Computed values

famatinite Cu3SbS4, neutral V_Sb center, Sb-rich growth conditions
functional: r2SCAN meta-GGA
formation energy before relaxation: 3.12 eV

intermetallic ScZn2Sn (P4/mmm), neutral V_Sn center, Sn-rich growth conditions
functional: r2SCAN meta-GGA
formation energy before relaxation: 2.19 eV